- monoclinic gallium(III) oxide, P(O) defect, on the O site with 4 Ga neighbours at a mean 2.01 Å, and after taking an electron on the O site with 3 Ga neighbours at a mean 1.87 Å, net spin 0 μB at charge +7 and 1 μB at charge +6: r2SCAN (remark: it has rearranged away from the named sites; the same atoms are lower as another defect; one charge is never the lowest (negative U); an unsure charge correction; one vibration describes it poorly; the host also self-traps holes; such barriers missed their lab check, and real ones can be far lower) classical hole-capture energy barrier from the crossing of the configuration-coordinate curves, initial charge +6 1.44 eV